Simulation summary

AlN (aluminium nitride) in P6_3/mmc, #194, +1.5% uniaxial strain along [11-20], other dimensions held / GGA-PBEsol / softest optical mode frequency at q = 0 (negative if unstable) 169.4 cm⁻¹
Ag3V2CrO6 in C2/m / PBE+U / ΔEf -1.74 eV atom⁻¹